Calculated properties

Within r2SCAN, orthorhombic Cu1 K1 S4 Ti1 Zn1 (Ama2) is found to have a total magnetic moment per atom of 0.0 μB/atom.